In2AlPAs2 (space group P-3m1) was studied in PET-OMAD-S (machine-learned potential), where its formation energy equals -0.10 eV per atom.

Within HSEsol, Pt2ZrTeSe5 (space group Cm) is found to have a computed smallest direct gap of 1.176 eV and a hole mass (harmonic mean over directions) of 0.521 m_e.